With PET-MAD-S 1.6 (machine-learned potential), we obtain for Au2GeSb (Pmmn) a shear modulus (Hill average) of 12.23 GPa, a Young's modulus (Hill average) of 35.02 GPa, a Poisson's ratio (Hill average) of 0.432, a longitudinal speed of sound in a polycrystal of 2.998 km/s, a transverse speed of sound in a polycrystal of 1.039 km/s and an elastic Debye temperature of 126.4 K.